{"formula": "LiY2RuO6", "sg": "P21/c", "xc": "SOGGA", "remark": "not the ground state", "total magnetic moment per atom [μ_B/atom]": 0.30}
{"formula": "Li3RhO4", "sg": "Cmmm", "case": "+1% biaxial strain in the (010) plane", "xc": "LDA", "total magnetic moment per atom [μ_B/atom]": 0.00}
{"formula": "L12 MnNi3", "case": "-2% [001] uniaxial strain", "xc": "r2SCAN+rVV10", "total magnetic moment per atom [μ_B/atom]": 1.38, "experiment": "unstrained Ni0.75Mn0.25 (Pm-3m): saturation moment per atom 1.02 μB (atomically ordered)"}
{"formula": "Gd3YIr6Ga2", "sg": "R3m", "xc": "r2SCAN", "total magnetic moment per atom [μ_B/atom]": 1.78}
{"formula": "double perovskite barium manganese tungstate", "xc": "HSE06", "remark": "not the ground state", "total magnetic moment per atom [μ_B/atom]": 0.50}
{"formula": "MnIr3Al2", "sg": "P-3m1", "xc": "PBEsol", "total magnetic moment per atom [μ_B/atom]": 0.67}
{"formula": "FeRhCoSi", "sg": "F-43m", "xc": "rev-vdW-DF2", "total magnetic moment per atom [μ_B/atom]": 1.17}
{"formula": "MnCo2Zn4", "sg": "R-3m", "case": "fixed MnCo2Al4 cell", "xc": "PBEsol", "total magnetic moment per atom [μ_B/atom]": 0.61}